Crystal & Space group & System & Theory & Remark & Result & measured \\
\hline
ScAg2 & I4/mmm & on the r2SCAN structure & RPA & - & formation enthalpy -0.29 eV/atom & - \\
H$_4$B$_2$O$_4$ (bis-boronic acid) & P2$_1$/c, monoclinic & - & GGA-PBE & it relaxed far from the starting structure & formation enthalpy -1.37 eV/atom & H4B2O4 (phase not stated): formation enthalpy = -335.6 kcal/mol (single crystal, 298 K, reaction calorimetry) \\
InP$_2$Se$_6$Tl & P$\bar{1}$, triclinic & - & rev-vdW-DF2 & - & calculated E$_g$ (direct) 1.41 eV & - \\
AlAs (aluminum arsenide) & - & based on the r2SCAN crystal structure & RPA & - & cohesive energy E$_{coh}$ 3.69 eV/atom & cohesive energy = 3.78 eV per atom \\